{"compound": "hydroxylated wurtzite ZnO(0001), with 5.6 bridging OH per nm²", "system": "surface Zn atom (bonded to 4 O; 1.2 Å below the adsorbate-free surface's top heavy atom; one of 3 alike) beside reacted B2H6 (rearranged), coverage 0.92 per nm²", "method": "r²SCAN ΔSCF on r²SCAN+rVV10 geometries", "remark": "its lab check passed, but had no case like this; the slab has an unscreened polarization field; the slab's own field lowers the top's lines by roughly 0.2 eV against the substrate's; other products may be lower", "Zn 2p3/2 core-level shift with respect to the substrate line [eV]": 0.48, "ΔBE_initial(Zn 2p3/2) vs. substrate peak [eV]": 0.28}